Simulation summary

orthorhombic InSCl [Pmmn, orthorhombic]
functional: r²SCAN+rVV10
VB1–VB2 splitting at the VBM: 0.96 eV
smallest vertical gap to the next band up among states near the conduction band edge: 0.03 eV
smallest energy separation to the next band among states near the valence band maximum: 0.77 eV
mean in-plane effective mass of holes mh*: 0.59 m0

monoclinic FeGeSe2 [Pc, monoclinic]
functional: DFT-r2SCAN
VB1–VB2 splitting at the VBM: 0.82 eV
smallest vertical gap to the next band up among states near the conduction band edge: 0.00 eV
smallest energy separation to the next band among states near the valence band maximum: 0.54 eV

RuBi4I2 [I4/m]
functional: r²SCAN+rVV10
VB1–VB2 splitting at the VBM: 0.64 eV
smallest vertical gap to the next band up among states near the conduction band edge: 0.00 eV
smallest energy separation to the next band among states near the valence band maximum: 0.14 eV
heavier-carrier mean m*: 3.46 m0
electron–hole directional contrast: 8.4

Rb2CrSe2 [Immm]
functional: r²SCAN+rVV10
VB1–VB2 splitting at the VBM: 0.94 eV
smallest vertical gap to the next band up among states near the conduction band edge: 0.62 eV
smallest energy separation to the next band among states near the valence band maximum: 0.39 eV

tetragonal KMnP [P4/nmm, tetragonal]
functional: DFT-r2SCAN
VB1–VB2 splitting at the VBM: 0.00 eV
smallest vertical gap to the next band up among states near the conduction band edge: 0.00 eV
smallest energy separation to the next band among states near the valence band maximum: 0.00 eV

rhombohedral ZnIn2S4 [R3m]
functional: r²SCAN+rVV10
VB1–VB2 splitting at the VBM: 0.00 eV
smallest vertical gap to the next band up among states near the conduction band edge: 1.41 eV
smallest energy separation to the next band among states near the valence band maximum: 0.00 eV
energy separation between the CBM and the opposite-spin conduction band edge: 0.00 eV
absolute VBM offset between spin channels: 0.00 eV
mean in-plane effective mass of holes mh*: 0.54 m0

rock salt silver(I) chloride [Fm-3m, cubic]
functional: DFT-r2SCAN
VB1–VB2 splitting at the VBM: 0.00 eV
smallest energy separation to the next band among states near the valence band maximum: 0.00 eV
energy separation between the CBM and the opposite-spin conduction band edge: 0.00 eV
absolute VBM offset between spin channels: 0.00 eV

monoclinic molybdenum dioxydibromide (MoO2Br2) [Cc, monoclinic]
functional: r²SCAN+rVV10
VB1–VB2 splitting at the VBM: 0.10 eV
smallest vertical gap to the next band up among states near the conduction band edge: 0.09 eV
smallest energy separation to the next band among states near the valence band maximum: 0.02 eV
energy separation between the CBM and the opposite-spin conduction band edge: 0.00 eV
absolute VBM offset between spin channels: 0.00 eV
mean in-plane effective mass of holes mh*: 1.40 m0